compound	space group	system	functional	total magnetic moment per cell [μB]	largest on-site spin moment [μB]
F2 Mg1 Mn2 O8 P2	P-1	Sn at the P position (SnP), 1 in 4	LDA	1	3.533